Simulation summary

Within PBE0, BaWO3(TeO3) (space group R3) is found to have a net magnetic moment of 0.00 μB/atom.